First-principles data

Ru2PtNiAl4 (R-3m) by PET-OMat-S (machine-learned potential) => G_Hill 87.23 GPa, VRH Young's modulus 226.4 GPa, elastic stiffness coefficient c11 318.5 GPa, elastic stiffness coefficient c12 126.5 GPa, elastic stiffness coefficient c13 113.9 GPa, elastic stiffness coefficient c33 332.7 GPa
TiSiC2 (P3m1) by SevenNet-l3i5 (machine-learned potential) => G_Hill 55.88 GPa, VRH Young's modulus 151.0 GPa, elastic stiffness coefficient c11 272.0 GPa, elastic stiffness coefficient c12 113.4 GPa, elastic stiffness coefficient c13 119.0 GPa, elastic stiffness coefficient c33 271.5 GPa